formula, space group, case, theory, remark, result, experiment
SrPb2I2Br4, Pm, -, rVV10, doubtful, orientationally averaged effective hole mass (harmonic average) 0.924 mₑ, -
A15 molybdenum (001), -, 8.1 Å thick layer, GGA-PBEsol, -, surface energy γ 3.12 J/m², Mo (Im-3m): mean surface energy 2.6 J/m²